DFT results

We ran hybrid DFT (HSE06) on SrZn2O3 [No. 71] and found that its B0 is 130 GPa.
We ran PET-OMat-S (machine-learned potential) on MnBSn [P21/m] and found that its B0 is 70 GPa.
When Zr3Ti3CoSeS [No. 174] is calculated with MACE-MPA-0 (machine-learned potential), the B0 is 145 GPa.
When Bi2TaSbO8 [P2/c] is calculated with SevenNet-l3i5+D3(BJ) (machine-learned potential), the B0 is 114 GPa.